First-principles data

wurtzite AlN in P63mc, Ca on Al's site next to Ga on Al's site, charge 0, spin 1/2, about C1 symmetry, nucleus: Al with 4 N at 1.87 to 1.90 Å, 4.51 Å from the atom with the most spin
functional: PBEsol on HSE06 geometries
remark: rough, as it's sensitive to the k-mesh; the isotropic part lacks core polarization
isotropic ²⁷Al hyperfine coupling a: 0.81 MHz
axial ²⁷Al hyperfine coupling b (A∥ = a + 2b): 1.80 MHz